Formula, Symmetry, Case, Functional, Remark, Result
hexagonal Ir₃BaB₂, P6/mmm, -, HSE06, -, lowest optical-branch frequency at the BZ center (negative for an imaginary mode) 96.79 cm^-1
HfSi3C4, P-4m2, -, PBEsol, -, lowest optical-branch frequency at the BZ center (negative for an imaginary mode) 118.3 cm^-1
monoclinic Ru₂NbTi, C2/m, -, r2SCAN, -, cell volume per atom 15.1 Å³ per atom
rhombohedral LuRb₂CsI₆, R3, -, SOGGA, -, formation enthalpy -1.58 eV atom⁻¹
tetragonal GaNiPt₂, P4/mmm, +6.75% shear strain between [001] and [100], LDA, -, magnetic moment per atom 0.00 μB per atom
Ag, -, "+1.6% uniaxial strain along [111], other dimensions held", HSE06, -, DOS near EF (about ±0.2 eV) 0.236 states/eV per atom; average vF 16.13 10⁵ m/s
rhombohedral SnNiF₆, R3̄, -2% uniaxial strain along [0001], vdW-DF-C09, doubtful: it relaxed to a cell whose proportions differ from the given one's by over 8%, lowest optical-branch frequency at the BZ center (negative for an imaginary mode) 146.2 cm^-1
Cs2LiTlCl6, Fm-3m, "+1.5% biaxial strain in the (001) plane, other dimensions held", HSE06, -, calculated band gap Eg 2.81 eV
triclinic Ga₂Si₄O₁₁, P1̄, -, MACE-MPA-0+D3(BJ) (machine-learned potential), -, formation enthalpy -2.66 eV atom⁻¹
rhombohedral Zn₂ScSbO₆, R3, +1.2% uniaxial strain along [0001], r2SCAN, -, energy relative to the unstrained structure 1.021 meV atom⁻¹; uniaxial stress σ (positive in tension) 2.474 GPa
VIr2Zn, P4/mmm, at 8 GPa, PBEsol, without LO-TO splitting, maximum zone-center phonon frequency (no LO-TO splitting) 308 cm^-1
tetragonal ordered GeS₀.₅Te₀.₅, I4̄2d, -, PBEsol, -, cell volume per atom 23.9 Å³ per atom